Computed values

With r²SCAN+rVV10, we obtain for an unsupported (112) nanosheet comprising 8 cationic layers of t-HfO2 (P42/nmc) (H2O adsorbed on both surfaces at 2 per 36 Å² each, indexed to lattice parameters 3.6, 3.6 and 5.2 Å) (remark: not checked against measurements; it may have no barrier to the lower form; only metastable) an average metal–oxygen bond distance for surface O bonded to 3 cations of 2.12 angstrom, an average Bader charge on surface O atoms bonded to 3 cations of -1.31 e, an average M–OH bond length for surface OH coordinated to 1 cation of 2.04 angstrom, an average Bader charge on surface OH species coordinated to 1 metal atom of -0.68 e, an average bond length d_avg between surface OH and its 2 coordinating cations of 2.29 angstrom and an average Bader charge on surface OH groups coordinated to 2 metal atoms of -0.73 e.
With r²SCAN+rVV10, we obtain for a substrate-free Hf0.5Zr0.5O2 film with a thickness of 8 cation layers, cut parallel to the (101) plane of the polar Pca21 crystal (polarization along the c axis, alternating Hf/Zr layers, coverage of 2 H2O per 37 Å² on each surface) (remark: not checked against measurements; it may have no barrier to the lower form; only metastable) a mean d(M–O_3c) at the P⁻ surface of 2.09 angstrom, a mean Bader charge qB of oxygen with 3 cation neighbours at the negatively polarised face of -1.31 e, an average bond length of OH coordinated to 1 cation on the negatively polarized surface of 2.00 angstrom, an average Bader charge of OH coordinated to 1 cation on the negatively polarized surface of -0.65 e, an average M–(μ_2-OH) bond length at the P− surface of 2.18 angstrom and an avg. Bader partial charge of OH (bound to 2 cations, negative polar surface) of -0.69 e.
Calculations on a freestanding ZrO2 thin film with (111) surfaces and 2 cation layers derived from the cubic P-43m structure (uncovered surfaces) with r²SCAN+rVV10 (remark: not checked against measurements; the film left that phase as it relaxed, and what it became depends on the search) yield an average metal–oxygen bond distance for surface O bonded to 3 cations of 2.23 angstrom, an average Bader charge on surface O atoms bonded to 3 cations of -1.35 e, an average metal–oxygen bond distance for surface O bonded to 4 cations of 2.19 angstrom and an average Bader charge on surface O atoms bonded to 4 cations of -1.33 e.